- Zn2TeSe [No. 115]: DFT (r2SCAN) ΔEf -0.68 eV per atom
- Ti2VTe4 [P-1]: DFT (r2SCAN) (remark: doubtful) ΔEf -0.81 eV per atom
- AuCuSO [No. 160]: DFT (PBEsol) ΔEf 0.03 eV per atom
- SnC6Si [No. 38]: DFT (r2SCAN) ΔEf 0.68 eV per atom
- TiCo3Al2 [P4/mmm]: DFT (r2SCAN) (remark: doubtful) ΔEf -0.51 eV per atom
- InPbBi [No. 8]: PET-OMAD-S (machine-learned potential) ΔEf 0.03 eV per atom
- Mg6FeCoC8 [No. 2]: DFT (r2SCAN) ΔEf 0.15 eV per atom
- Ni2CoAl5 [No. 44]: hybrid DFT (HSE06) ΔEf -0.33 eV per atom
- HfVO4 [No. 12]: DFT (r2SCAN) ΔEf -3.24 eV per atom
- PuBi [Fm-3m]: MS1 ΔEf -0.44 eV per atom [measured: formation enthalpy = -117 kJ/mol (298 K)]
- WPt4 [No. 87]: rSCAN (remark: doubtful: it includes the strain energy of another functional's geometry) ΔEf -0.27 eV per atom
- MgAg4Sn [No. 216]: DFT (r2SCAN) ΔEf 0.00 eV per atom